{"compound": "ZnMoTeO6", "space_group": "P2_12_12", "method": "a fit to the RPA's screening (on r2SCAN's bands)", "range-separation parameter [Å⁻¹]": 1.37}
{"compound": "GdFe4Al8", "space_group": "I4/mmm", "method": "r2SCAN", "V/N [Å³ per atom]": 14.7}
{"compound": "chalcopyrite ZnGeAs2", "method": "r2SCAN", "G-modulus [GPa]": 44, "modulus of elasticity in tension [GPa]": 109}
{"compound": "Ca3Y2Si3O12", "space_group": "Ia-3d", "method": "r2SCAN", "ΔH_f [eV per atom]": -3.44}
{"compound": "ordered Ba0.5Sr0.5O", "space_group": "R-3m", "method": "r2SCAN", "remark": "no self-trapped carrier was found", "energy gain on self-trapping of an excess electron [eV]": 0.00}
{"compound": "YIn2Sn", "space_group": "P4/mmm", "method": "r2SCAN", "magnetic moment per atom [μB/atom]": 0.00}
{"compound": "Ni2ZrGe", "space_group": "P6_3/mmc", "system": "(10-12) surface plane", "method": "r2SCAN", "remark": "on (10−12), O next to Zr, H to Ge and Zr", "dissociation barrier of adsorbed H2O (r2SCAN) [eV]": 0.38, "r2SCAN TS energy for H2O dissociation relative to the gas-phase molecule and clean surface [eV]": -0.76, "r²SCAN co-adsorption energy of adjacent H2O fragments [eV]": -1.91}
{"compound": "ScTi2N2", "space_group": "P-3m1", "method": "r2SCAN+rVV10", "largest atom-resolved magnetic moment [μ_B]": 0.28, "μ_0M [T]": 0.00, "Fermi-level spin polarization magnitude [%]": 0.00, "E(lowest non-FM order) − E(FM) [meV per magnetic atom]": -7}